Calculated properties

crystal & space group & method & D(E) averaged from about 0.2 eV below to about 0.2 eV above E$_F$ [states/eV per atom] \\
\hline
Nb$_3$VCN$_2$ & Immm & r2SCAN+rVV10 & 0.514 \\